Computed values

| Compound | Symmetry | System | Functional | Birefringent walk-off at the best phase-matching orientation for a 1064 nm pump [°] | Birefringence at a wavelength of 1064 nm | Shortest phase-matching SHG output wavelength [nm] |
|---|---|---|---|---|---|---|
| Li2BO2F | Pmc21, orthorhombic | wavelength: 1064 | crystal optics for second-harmonic generation (r2SCAN's bands, shifted to HSE06's gap) | 1.6 | 0.087 | 173 |